| crystal | symmetry | system | functional | remark | ΔE_sub [eV] |
|---|---|---|---|---|---|
| Cd3Se2Te | #44 | Bi on the Se site, 1 of 10 replaced | SOGGA11 | doubtful: it includes the strain energy of another functional's geometry | 2.74 |
| CrGaSe3 | #9 | Ni on the Cr site, 1 of 6 replaced | PET-OMat-S (machine-learned potential) | doubtful: it includes the strain energy of another functional's geometry | 1.31 |